r²SCAN gives a SnBe2SiSb4(114) slab (I-4) a γ_surf of 0.70 J/m2.

r²SCAN predicts that a cubic InSc3(111) slab has a γ_surf of 1.18 J/m2.

r²SCAN predicts that the (001) facet of ziesite (copper(II) pyrovanadate) has a γ_surf of 0.65 J/m2.

r²SCAN gives a κ-CoMo4Zr9(10-12) slab (spin-paired calculation) a γ_surf of 2.12 J/m2.

r²SCAN gives an AlNdGe(110) slab (I4_1md) a γ_surf of 1.07 J/m2.

r²SCAN gives a PtCeSi2(111) slab (Cmcm) a γ_surf of 1.37 J/m2.

r²SCAN predicts that a CuGdLiTe4(100) slab (Pmm2) (remark: perhaps lowered by a distortion) has a γ_surf of 0.09 J/m2.

r2SCAN+rVV10 predicts that a HgAg2GeTeSe3(001) slab (Cm) has a γ_surf of 0.35 J/m2.